| Compound | Space group | Case | Theory | Remark | Result |
|---|---|---|---|---|---|
| magnesium cadmium tin oxide MgCdSn2O4 | Cmmm | using the MgCdZn2O4 cell parameters | EV93 | - | density of states within about 0.2 eV of the Fermi level 0.258 states/eV per atom |
| C5Si2TiV2 | P3m1 | - | mBEEF | doubtful: the average over energy may be far from the value at the Fermi level itself, and can even change the other way | density of states within about 0.2 eV of the Fermi level 0.381 states/eV per atom |
| Ti-Ir compound TiIr | P4/mmm | +5.4% [001]/[100] shear strain | GGA-PBEsol | - | density of states within about 0.2 eV of the Fermi level 0.946 states/eV per atom; mean Fermi velocity 4.431 10⁵ m/s; energy relative to the unstrained cell 10.42 meV/atom; shear stress 4.359 GPa |
| SrHg4Ge3 | P4/mmm | - | optB88-vdW | - | density of states within about 0.2 eV of the Fermi level 0.282 states/eV per atom |
| Se4Sn3Te2 | P3m1 | under 3 GPa pressure | HSE06+D3(BJ) | - | density of states within about 0.2 eV of the Fermi level 0.325 states/eV per atom |
| barium silver phosphide BaAg2P2 | I4/mmm | - | GGA-PBEsol | - | density of states within about 0.2 eV of the Fermi level 0.321 states/eV per atom |
| La-Ir-Zn compound LaIr2Zn2 | I4/mmm | +5.4% [100]/[001] shear strain | LDA (VWN) | - | density of states within about 0.2 eV of the Fermi level 0.457 states/eV per atom |
| Cd3In | Pm-3m | +0.8% biaxial strain in the (001) plane | PBEsol+D3(BJ) | - | density of states within about 0.2 eV of the Fermi level 0.354 states/eV per atom; mean Fermi velocity 13.91 10⁵ m/s |
| barium iridium platinum oxide BaIrPtO6 | P312 | (0001) plane strained biaxially by +0.5% | LDA | - | density of states within about 0.2 eV of the Fermi level 0.791 states/eV per atom; spin polarisation near the Fermi level 5.52 %; largest spin moment on one atom 0.352 μB |
| Co-Ni-Cu-Al compound Co2NiCu2Al5 | Cm | - | MS-B86bl | - | density of states within about 0.2 eV of the Fermi level 0.516 states/eV per atom |
| GeNi5Si | P4/mmm | - | HSE | - | density of states within about 0.2 eV of the Fermi level 0.130 states/eV per atom |
| BaAgCuSb2 | P4/nmm | - | LDA | - | density of states within about 0.2 eV of the Fermi level 0.383 states/eV per atom |